DFT (r2SCAN) predicts that NbH (space group I4/mmm) (+1.5% biaxial strain in the (001) plane) has an average DOS within approximately ±0.2 eV of the Fermi level of 0.355 states/eV per atom, a mean Fermi velocity ⟨vF⟩ of 6.266 10⁵ m/s, a strain energy per atom of 3.780 meV/atom and a mean biaxial stress (tension positive) of 4.741 GPa.
r2SCAN+SOC predicts that Ti2Ta3N5 (space group R-3m) (at 20 GPa) has an average DOS within approximately ±0.2 eV of the Fermi level of 0.404 states/eV per atom.
DFT (LDA) predicts that Fe2PtPd (space group I4/mmm) has an average DOS within approximately ±0.2 eV of the Fermi level of 0.661 states/eV per atom, a mean Fermi velocity ⟨vF⟩ of 4.384 10⁵ m/s, a near-EF spin polarization of -42.03 % and a largest single-site spin moment (m_max) of 2.760 μ_B.
revPBE predicts that InCu2Sb (space group P-6m2) has an average DOS within approximately ±0.2 eV of the Fermi level of 0.320 states/eV per atom and a mean Fermi velocity ⟨vF⟩ of 9.736 10⁵ m/s.
DFT-PBE predicts that FeNiB2 (space group Amm2) (+1.2% uniaxial strain along [010]) has an average DOS within approximately ±0.2 eV of the Fermi level of 0.376 states/eV per atom, a mean Fermi velocity ⟨vF⟩ of 3.501 10⁵ m/s, a near-EF spin polarization of 14.50 % and a largest single-site spin moment (m_max) of 1.130 μ_B.
DFT-PBEsol gives Fe5Mn3Pt2 (space group R-3m) an average DOS within approximately ±0.2 eV of the Fermi level of 1.542 states/eV per atom, a near-EF spin polarization of 3.12 % and a largest single-site spin moment (m_max) of 2.736 μ_B.
revTPSS predicts that CdSnS2 (space group P4mm) (at 1 GPa) has an average DOS within approximately ±0.2 eV of the Fermi level of 0.164 states/eV per atom and a mean Fermi velocity ⟨vF⟩ of 3.911 10⁵ m/s.
revTPSS predicts that cubic V3Si (-0.5% biaxial strain in the (111) plane) has an average DOS within approximately ±0.2 eV of the Fermi level of 1.497 states/eV per atom.
DFT-PBEsol predicts that Ba2RuTaO6 (space group Fm-3m) (+2% uniaxial strain along [001]) has an average DOS within approximately ±0.2 eV of the Fermi level of 0.353 states/eV per atom, a near-EF spin polarization of -75.86 %, a largest single-site spin moment (m_max) of 0.736 μ_B, a strain energy per atom of 4.184 meV/atom and a longitudinal stress in uniaxial tension (+) or compression (−) of 5.416 GPa.
optB88-vdW predicts that AuAg7InSn (space group Pm) (+1.6% uniaxial strain along [001]) has an average DOS within approximately ±0.2 eV of the Fermi level of 0.309 states/eV per atom.
DFT (r2SCAN) predicts that MgCuP (space group P-62m) has an average DOS within approximately ±0.2 eV of the Fermi level of 0.013 states/eV per atom.
DFT-PBE predicts that NiAs-type PtSb (space group P63/mmc) has an average DOS within approximately ±0.2 eV of the Fermi level of 0.481 states/eV per atom.
WC predicts that ordered Hf0.5Zr0.5Si (space group P21/m) has an average DOS within approximately ±0.2 eV of the Fermi level of 0.236 states/eV per atom.
DFT (LDA) gives L11 CuPt (remark: doubtful) an average DOS within approximately ±0.2 eV of the Fermi level of 0.418 states/eV per atom.
DFT-PBEsol predicts that Fe2CoMn (space group R-3m) (remark: doubtful) has an average DOS within approximately ±0.2 eV of the Fermi level of 1.361 states/eV per atom, a mean Fermi velocity ⟨vF⟩ of 2.932 10⁵ m/s, a near-EF spin polarization of -9.94 %, a largest single-site spin moment (m_max) of 1.308 μ_B, a direction-averaged Drude plasma frequency of 6.381 eV and an ab-plane unscreened plasma frequency of 6.971 eV.
DFT-PBE gives Au3Ag2Sn (space group C2/m) (-1.5% biaxial strain in the (001) plane, other dimensions held) an average DOS within approximately ±0.2 eV of the Fermi level of 0.222 states/eV per atom.